Computed values

PBE0 run on ilmenite-type ZnTiO3 finished: ΔEf = -2.55 eV/atom; vs measured: formation enthalpy = -309.1 kcal/mol, or -2.681 eV/atom (298 K)
HSE06 run on BaCuScSe3 [Cmcm] finished: ΔEf = -1.72 eV/atom
HSE06 run on Ba2TiSnO6 [Fm-3m] finished: calculated minimum direct band gap = 4.63 eV, calculated electronic band gap Eg with SOC included = 4.57 eV, crystallographic density Dx = 6.72 g/cc, energy relative to the most stable decomposition products = -1 meV atom⁻¹
PBEsol run on TiTa6CrP8 (001) [Cmm2], treated as non-magnetic finished: surface formation energy = 2.12 J/m^2
r2SCAN+U run on GdAg7Mn7InF48 [P1] finished: elastic shear modulus = 15 GPa, E = 39 GPa
r2SCANh run on Ag14In7Ga6IrO28 [P-3] finished: net spin moment = 0.00 Bohr magnetons per atom
r2SCAN+rVV10 run on GdAu15Se16 [P2/m] finished: crystallographic density Dx = 9.53 g/cc, energy relative to the most stable decomposition products = 46 meV atom⁻¹, E_coh per atom = 3.44 eV/atom
HSE06 run on YTaSb2O7 [C222_1] finished: calculated band gap = 3.23 eV
r²SCAN run on AlN [P4_2/mnm] finished: bulk modulus = 199 GPa; vs measured: AlN (P63mc): bulk modulus = 205 GPa
r²SCAN run on Ti4Co7Si4 [P-43m] finished: net spin moment = 0.34 Bohr magnetons per atom
r²SCAN run on TiSn2 (11-21) [P6_222] finished: surface formation energy = 0.95 J/m^2
r²SCAN run on Rh2GeAs [Pmn2_1] finished: calculated band gap = 0.00 eV